SiHCl$_{3}$* → SiHCl$_{2}$* + Cl* on Co/Si-terminated CoSi(100) with 3.4 preadsorbed CO per nm², 1.17 nm² cell | optB88-vdW//rev-vdW-DF2 (remark: the same calculation in rev-vdW-DF2 missed its lab check on clean surfaces' barriers; only an estimate, as no saddle converged) | E$_{a}$ of the reverse step, with the products adsorbed apart as the reference 0.57 eV | E$_{TS}$ − E(gas-phase reactant) -1.19 eV